DFT results

compound & functional & remark & result \\
\hline
Mo monomer on Cu(111) with a quarter of the first-layer atoms replaced by W & DFT (PBEsol) & the adatom is metastable, as it's lower once it enters or rearranges the surface; functionals disagree on its spin; the added element's arrangement is assumed & shortest distance to an W atom at the most stable adsorption site 2.17 Å; zad − z_top(clean) at the lowest-energy site 1.72 Å; Bader charge at the lowest-energy site 0.30 e; abs(ms) of the adatom from Hirshfeld partitioning, lowest-energy adsorption site 0.00 Bohr magnetons \\
Ru monomer on W(110) with a quarter of the first-layer atoms replaced by Zn & r2SCAN+rVV10 & the added element's arrangement is assumed & shortest distance to an W atom at the transition state of the lowest-barrier hop 2.25 Å; Δz from the clean surface's topmost atom, at the saddle point of the hop with the lowest activation energy 1.52 Å; Bader charge at the transition state for the most favourable hop -0.45 e; absolute value of the Hirshfeld-projected spin moment on the adatom, easiest-hop TS 0.81 Bohr magnetons \\
a single Ru adatom on two layers of pseudomorphic W on Mo(110) & r2SCAN+rVV10 & the added element's arrangement is assumed & shortest distance to an W atom at the most stable adsorption site 2.40 Å; zad − z_top(clean) at the lowest-energy site 1.81 Å; Bader charge at the lowest-energy site -0.63 e; abs(ms) of the adatom from Hirshfeld partitioning, lowest-energy adsorption site 0.00 Bohr magnetons \\
single Mo adatom on Ru(0001) covered by one pseudomorphic W layer & r2SCAN+rVV10 & the added element's arrangement is assumed & shortest distance to an W atom at the transition state of the lowest-barrier hop 2.44 Å; Δz from the clean surface's topmost atom, at the saddle point of the hop with the lowest activation energy 1.85 Å; Bader charge at the transition state for the most favourable hop 0.01 e; absolute value of the Hirshfeld-projected spin moment on the adatom, easiest-hop TS 0.00 Bohr magnetons \\
a single C adatom on bare tetragonal W2N(001), of the β-Mo2N type & rev-vdW-DF2 & the adatom is metastable, as it's lower once it enters or rearranges the surface; the surface is metastable, as it has a lower form & shortest distance to an W atom at the most stable adsorption site 2.11 Å; zad − z_top(clean) at the lowest-energy site 0.34 Å; Bader charge at the lowest-energy site -1.34 e; abs(ms) of the adatom from Hirshfeld partitioning, lowest-energy adsorption site 0.00 Bohr magnetons \\
H_1 on monolayer WSe2 & r2SCAN+rVV10 & - & shortest distance to an W atom at the most stable adsorption site 1.85 Å; zad − z_top(clean) at the lowest-energy site -1.66 Å; Bader charge at the lowest-energy site -0.35 e; abs(ms) of the adatom from Hirshfeld partitioning, lowest-energy adsorption site 0.02 Bohr magnetons \\
one adsorbed Rh atom at a B-type step (triangular microfacet) of Rh(111) with an alternating Rh–W step edge & DFT (PBEsol) & the added element's arrangement is assumed & dNN(W) at the step foot 2.39 Å; Bader charge at the foot of the step -0.20 e; magnitude of the Hirshfeld-partitioned spin moment at the step foot 0.00 Bohr magnetons \\